Calculated properties

DFT-r2SCAN predicts that the V_O–N_O pair in α-aluminum(III) oxide (in the lowest form on its migration path) (remark: a rival form or path lies close; not checked against measurements) has a lowest eigenvalue of the elastic dipole tensor in charge state +1, with the Fermi level at the VBM (positive for lattice expansion) of 0.7 eV, an intermediate principal double-force moment of the defect (elastic dipole, positive = expansive), charge +1, Fermi level at the top of the valence band of 6.8 eV and a largest principal elastic dipole component, q = +1, Fermi level referenced to and set at the VBM (positive sign for lattice dilation) of 15.0 eV.

DFT-HSE06 predicts that the N_O–Al_Hf pair in monoclinic hafnium(IV) oxide in P21/c, #14 (in its lowest form at each charge) (remark: the supercell may bias an open shell's anisotropy; not checked against measurements) has a lowest eigenvalue of the elastic dipole tensor in charge state +3, with the Fermi level at the VBM (positive for lattice expansion) of -2.6 eV, an intermediate principal double-force moment of the defect (elastic dipole, positive = expansive), charge +3, Fermi level at the top of the valence band of 6.6 eV and a largest principal elastic dipole component, q = +3, Fermi level referenced to and set at the VBM (positive sign for lattice dilation) of 9.1 eV.

DD-r²SCAN predicts that the Pt_i defect in 4H-carborundum (in its lowest form at each charge) (remark: not checked against measurements) has a minimum principal component of the elastic dipole tensor for q = 0 (positive = expansive) of 20.7 eV, a middle principal value of the elastic dipole tensor Pij at q = 0 (positive = expands the crystal) of 30.2 eV and a P1 in the 0 charge state (elastic dipole principal values ordered P1 ≥ P2 ≥ P3, positive for dilatation of the crystal) of 45.9 eV.

DFT-HSE06 gives the Pt_Al defect in AlN (aluminium nitride) (in its lowest form at each charge) (remark: not checked against measurements) a lowest eigenvalue of the elastic dipole tensor in charge state +1, with the Fermi level at the VBM (positive for lattice expansion) of 5.9 eV, an intermediate principal double-force moment of the defect (elastic dipole, positive = expansive), charge +1, Fermi level at the top of the valence band of 7.9 eV and a largest principal elastic dipole component, q = +1, Fermi level referenced to and set at the VBM (positive sign for lattice dilation) of 7.9 eV.

DFT-PBEsol predicts that the F_i defect in diamond (carbon) (in the lowest form on its migration path) (remark: depends on the cell's size; a rival form or path lies close; the same calculation in r2SCAN missed its lab check) has a lowest eigenvalue of the elastic dipole tensor in charge state -1, with the Fermi level at the VBM (positive for lattice expansion) of 10.1 eV, an intermediate principal double-force moment of the defect (elastic dipole, positive = expansive), charge -1, Fermi level at the top of the valence band of 25.5 eV and a largest principal elastic dipole component, q = -1, Fermi level referenced to and set at the VBM (positive sign for lattice dilation) of 71.6 eV.

DD-r²SCAN predicts that the V_N defect in c-boron nitride (in its lowest form at each charge) (remark: not checked against measurements) has a lowest eigenvalue of the elastic dipole tensor in charge state -1, with the Fermi level at the VBM (positive for lattice expansion) of -13.5 eV, an intermediate principal double-force moment of the defect (elastic dipole, positive = expansive), charge -1, Fermi level at the top of the valence band of -13.5 eV and a largest principal elastic dipole component, q = -1, Fermi level referenced to and set at the VBM (positive sign for lattice dilation) of 20.1 eV.

DFT-HSE06 gives the Y_Ge defect in Ge (germanium) (in its lowest form at each charge) a lowest eigenvalue of the elastic dipole tensor in charge state -1, with the Fermi level at the VBM (positive for lattice expansion) of -0.1 eV, an intermediate principal double-force moment of the defect (elastic dipole, positive = expansive), charge -1, Fermi level at the top of the valence band of 7.4 eV and a largest principal elastic dipole component, q = -1, Fermi level referenced to and set at the VBM (positive sign for lattice dilation) of 7.4 eV.

DFT-HSE06 predicts that the H_i–V_Ge pair in α-quartz germanium(IV) oxide in P3121, #152 (in its lowest form at each charge) (remark: the supercell may bias an open shell's anisotropy; not checked against measurements) has a minimum principal component of the elastic dipole tensor for q = 0 (positive = expansive) of -11.2 eV, a middle principal value of the elastic dipole tensor Pij at q = 0 (positive = expands the crystal) of -1.4 eV and a P1 in the 0 charge state (elastic dipole principal values ordered P1 ≥ P2 ≥ P3, positive for dilatation of the crystal) of 7.3 eV.

DFT-HSE06 gives the V_O–N_O pair in monoclinic InGaZnO4 (indium gallium zinc oxide) in P2/m, #10 (with its cations ordered, in its lowest form at each charge) (remark: the pair may not be bound; the supercell may bias an open shell's anisotropy; not checked against measurements) a lowest eigenvalue of the elastic dipole tensor in charge state +2, with the Fermi level at the VBM (positive for lattice expansion) of 4.3 eV, an intermediate principal double-force moment of the defect (elastic dipole, positive = expansive), charge +2, Fermi level at the top of the valence band of 7.1 eV and a largest principal elastic dipole component, q = +2, Fermi level referenced to and set at the VBM (positive sign for lattice dilation) of 15.2 eV.

DFT-r2SCAN gives the Pb_Ga defect in GaN (gallium mononitride) (in its lowest form at each charge) (remark: not checked against measurements) a minimum principal component of the elastic dipole tensor for q = 0 (positive = expansive) of 16.7 eV, a middle principal value of the elastic dipole tensor Pij at q = 0 (positive = expands the crystal) of 16.7 eV and a P1 in the 0 charge state (elastic dipole principal values ordered P1 ≥ P2 ≥ P3, positive for dilatation of the crystal) of 18.2 eV.

DD-r²SCAN predicts that the Tc_In defect in bixbyite diindium trioxide in Ia-3, #206 (in its lowest form at each charge) (remark: the supercell may bias an open shell's anisotropy; not checked against measurements) has a lowest eigenvalue of the elastic dipole tensor in charge state +1, with the Fermi level at the VBM (positive for lattice expansion) of -5.7 eV, an intermediate principal double-force moment of the defect (elastic dipole, positive = expansive), charge +1, Fermi level at the top of the valence band of -5.7 eV and a largest principal elastic dipole component, q = +1, Fermi level referenced to and set at the VBM (positive sign for lattice dilation) of -4.5 eV.

DFT-r2SCAN gives the N_i defect in β-trisilicon tetranitride (in its lowest form at each charge) (remark: the supercell may bias an open shell's anisotropy; not checked against measurements) a minimum principal component of the elastic dipole tensor for q = 0 (positive = expansive) of 8.4 eV, a middle principal value of the elastic dipole tensor Pij at q = 0 (positive = expands the crystal) of 15.3 eV and a P1 in the 0 charge state (elastic dipole principal values ordered P1 ≥ P2 ≥ P3, positive for dilatation of the crystal) of 30.3 eV.

DFT-r2SCAN gives the H_i defect in A-lanthanum sesquioxide (in its lowest form at each charge) (remark: not checked against measurements) a lowest eigenvalue of the elastic dipole tensor in charge state -1, with the Fermi level at the VBM (positive for lattice expansion) of 0.0 eV, an intermediate principal double-force moment of the defect (elastic dipole, positive = expansive), charge -1, Fermi level at the top of the valence band of 5.4 eV and a largest principal elastic dipole component, q = -1, Fermi level referenced to and set at the VBM (positive sign for lattice dilation) of 5.4 eV.

DD-r²SCAN predicts that the Hg_Si defect in α-quartz silicon(IV) oxide in P3221, #154 (in its lowest form at each charge) (remark: a doubtful state; depends on the cell's size; not checked against measurements) has a minimum principal component of the elastic dipole tensor for q = 0 (positive = expansive) of -8.3 eV, a middle principal value of the elastic dipole tensor Pij at q = 0 (positive = expands the crystal) of 12.1 eV and a P1 in the 0 charge state (elastic dipole principal values ordered P1 ≥ P2 ≥ P3, positive for dilatation of the crystal) of 23.3 eV.

DFT-r2SCAN predicts that the B_i defect in zinc-blende Si0.5Ge0.5 in F-43m, #216 (an ordered alloy, in the lowest form on its migration path) (remark: a rival form or path lies close; not checked against measurements) has a lowest eigenvalue of the elastic dipole tensor in charge state +1, with the Fermi level at the VBM (positive for lattice expansion) of 1.4 eV, an intermediate principal double-force moment of the defect (elastic dipole, positive = expansive), charge +1, Fermi level at the top of the valence band of 7.8 eV and a largest principal elastic dipole component, q = +1, Fermi level referenced to and set at the VBM (positive sign for lattice dilation) of 15.5 eV.

DD-r²SCAN gives the H_i–V_O pair in zircon-type ZrSiO4 (in its lowest form at each charge) (remark: not checked against measurements) a lowest eigenvalue of the elastic dipole tensor in charge state -3, with the Fermi level at the VBM (positive for lattice expansion) of 3.2 eV, an intermediate principal double-force moment of the defect (elastic dipole, positive = expansive), charge -3, Fermi level at the top of the valence band of 9.8 eV and a largest principal elastic dipole component, q = -3, Fermi level referenced to and set at the VBM (positive sign for lattice dilation) of 16.9 eV.

DFT-r2SCAN gives the Cl_O defect in monoclinic zirconium(IV) oxide (in its lowest form at each charge) (remark: not checked against measurements) a lowest eigenvalue of the elastic dipole tensor in charge state +1, with the Fermi level at the VBM (positive for lattice expansion) of -3.7 eV, an intermediate principal double-force moment of the defect (elastic dipole, positive = expansive), charge +1, Fermi level at the top of the valence band of 4.5 eV and a largest principal elastic dipole component, q = +1, Fermi level referenced to and set at the VBM (positive sign for lattice dilation) of 21.1 eV.

DD-r²SCAN predicts that the O_N–O_N pair in sinoite (disilicon dinitride oxide) (in its lowest form at each charge) (remark: not checked against measurements) has a lowest eigenvalue of the elastic dipole tensor in charge state -2, with the Fermi level at the VBM (positive for lattice expansion) of 1.3 eV, an intermediate principal double-force moment of the defect (elastic dipole, positive = expansive), charge -2, Fermi level at the top of the valence band of 9.9 eV and a largest principal elastic dipole component, q = -2, Fermi level referenced to and set at the VBM (positive sign for lattice dilation) of 17.0 eV.

DFT-HSE06 gives the F_i–Ga_Si pair in Si (elemental silicon) (in its lowest form at each charge) a minimum principal component of the elastic dipole tensor for q = 0 (positive = expansive) of 6.6 eV, a middle principal value of the elastic dipole tensor Pij at q = 0 (positive = expands the crystal) of 6.8 eV and a P1 in the 0 charge state (elastic dipole principal values ordered P1 ≥ P2 ≥ P3, positive for dilatation of the crystal) of 17.8 eV.

DFT-HSE06 gives the Cu_Y defect in cubic yttrium sesquioxide (in its lowest form at each charge) (remark: the supercell may bias an open shell's anisotropy; not checked against measurements) a minimum principal component of the elastic dipole tensor for q = 0 (positive = expansive) of -12.8 eV, a middle principal value of the elastic dipole tensor Pij at q = 0 (positive = expands the crystal) of -12.8 eV and a P1 in the 0 charge state (elastic dipole principal values ordered P1 ≥ P2 ≥ P3, positive for dilatation of the crystal) of -8.9 eV.

DFT-r2SCAN predicts that the V_As–B_Ga pair in GaAs (gallium monoarsenide) (in its lowest form at each charge) has a lowest eigenvalue of the elastic dipole tensor in charge state +3, with the Fermi level at the VBM (positive for lattice expansion) of 1.5 eV, an intermediate principal double-force moment of the defect (elastic dipole, positive = expansive), charge +3, Fermi level at the top of the valence band of 1.5 eV and a largest principal elastic dipole component, q = +3, Fermi level referenced to and set at the VBM (positive sign for lattice dilation) of 8.1 eV.

RPBE gives Sn on Ti's site next to a vacancy of Ti in C54 TiSi2 in Fddd (in the lowest form on its migration path) (remark: a rival form or path lies close; not checked against measurements) a minimum principal component of the elastic dipole tensor (positive = expansive) of 1.4 eV, an intermediate principal elastic dipole component (sign convention: positive = expansive) of 9.1 eV and a P1 (elastic dipole principal values ordered P1 ≥ P2 ≥ P3, positive for dilatation of the crystal) of 13.2 eV.

DFT-PBEsol gives the V_Ta–Ni_Ta pair in cubic Ta (elemental tantalum) in Im-3m, #229 (in the lowest form on its migration path) (remark: this method missed its lab check) a minimum principal component of the elastic dipole tensor (positive = expansive) of -20.0 eV, an intermediate principal elastic dipole component (sign convention: positive = expansive) of -20.0 eV and a P1 (elastic dipole principal values ordered P1 ≥ P2 ≥ P3, positive for dilatation of the crystal) of -19.1 eV.

DD-r²SCAN predicts that the Li_Ga–Li_Ga pair in β-gallium sesquioxide in C2/m, #12 (in its lowest form at each charge) (remark: the supercell may bias an open shell's anisotropy; not checked against measurements) has a lowest eigenvalue of the elastic dipole tensor in charge state -1, with the Fermi level at the VBM (positive for lattice expansion) of -4.1 eV, an intermediate principal double-force moment of the defect (elastic dipole, positive = expansive), charge -1, Fermi level at the top of the valence band of 5.2 eV and a largest principal elastic dipole component, q = -1, Fermi level referenced to and set at the VBM (positive sign for lattice dilation) of 16.3 eV.

DD-r²SCAN gives the V_Mg–Na_Mg pair in MgO (magnesium monoxide) (in its lowest form at each charge) (remark: the supercell may bias an open shell's anisotropy; not checked against measurements) a lowest eigenvalue of the elastic dipole tensor in charge state -1, with the Fermi level at the VBM (positive for lattice expansion) of 7.4 eV, an intermediate principal double-force moment of the defect (elastic dipole, positive = expansive), charge -1, Fermi level at the top of the valence band of 9.4 eV and a largest principal elastic dipole component, q = -1, Fermi level referenced to and set at the VBM (positive sign for lattice dilation) of 10.1 eV.

RPBE gives Li on Mo's site in α-MoSi2 in I4/mmm (remark: not checked against measurements) a minimum principal component of the elastic dipole tensor (positive = expansive) of 1.6 eV, an intermediate principal elastic dipole component (sign convention: positive = expansive) of 1.6 eV and a P1 (elastic dipole principal values ordered P1 ≥ P2 ≥ P3, positive for dilatation of the crystal) of 1.8 eV.